Calculated properties

With PET-OMat-S (machine-learned potential), we obtain for TaNbP2 (Cm) a G_VRH of 111.1 GPa and a polycrystalline Young's modulus (Hill) of 280.7 GPa.
Calculations on Pb3ZnS4 (R-3m) (at 0.5 GPa) with MACE-MPA-0+D3(BJ) (machine-learned potential) yield an average volume per atom of 23.1 Å3/atom.